crystal	case	theory	remark	result
amorphous In-Zn oxide (In:Zn = 1:2)	Zn atom (bonded to 4 O; 3.14 Å from the defect) at an O vacancy (charge +2; the missing O was bonded to 2 In and 2 Zn; nearest metals Zn at 1.9 Å, In at 1.9 Å, Zn at 2.0 Å, In at 2.5 Å and Zn at 3.0 Å)	HSE06 on r2SCAN geometries	such values missed their lab check; a learned potential made the glass	⁶⁷Zn C_Q 12.6 MHz
amorphous GaZnO_x (Ga/Zn = 1/2)	Zn atom (bonded to 4 O; 3.45 Å from the defect) at an O vacancy holding one H (charge +1; as H on metal; the missing O was bonded to 1 Ga and 3 Zn; nearest metals Ga at 1.8 Å, Zn at 2.3 Å, Zn at 2.4 Å, Zn at 2.5 Å and Zn at 3.6 Å)	LAK on r2SCAN geometries	such values missed their lab check; a learned potential made the glass	⁶⁷Zn C_Q 3.7 MHz
amorphous GaZnO_x (Ga/Zn = 1/5)	Zn atom (bonded to 4 O; 3.95 Å from the defect) at interstitial H (charge +1; as a hydroxyl; nearest metals Zn at 2.4 Å, Zn at 2.4 Å, Zn at 2.5 Å, Zn at 2.6 Å and Zn at 2.8 Å)	LAK on r2SCAN geometries	such values missed their lab check; a learned potential made the glass; includes a lasting rearrangement of the glass	⁶⁷Zn C_Q 36.0 MHz
amorphous GaZnO_x (Ga/Zn = 1/1)	Zn atom (bonded to 4 O at 1.90 to 2.05 Å), pristine, quenched model 6	DFT-r2SCAN	such values missed their lab check; a learned potential made the glass	⁶⁷Zn C_Q -22.4 MHz; asymmetry parameter η of the electric field gradient tensor 0.23